Simulation summary

water-solvated [CrO2(C6H7O7)(OH)] complex, tetrahedral, singlet, ligand bound by 1 alcohol O, protonated at carboxyl O ×3; ligand, in any protonation state: citrate
functional: B3LYP-D4/C-PCM with no outer waters
Cr–O bond length to the ligand's alcohol group: 1.737 Å
shortest Cr=O bond length: 1.563 Å
longest Cr=O bond length: 1.569 Å
d(Cr–OH): 1.744 Å